DFT results

Compound	System	Method	Remark	ε(+3/+2) − E<sub>VBM</sub>, a-InGaZnO<sub>4</sub> [eV]
N substituting for O, with F added, near the a-SiO<sub>2</sub>/a-InGaZnO<sub>4</sub> interface	3.0 Å into the amorphous InGaZnO4 from interface 1	TASK	one site in one model; a metastable level in HSE06; includes a wider rearrangement of the stack; an unsure charge correction; its depth differs with its charge; the same calculation in HSE06 missed its lab check	1.02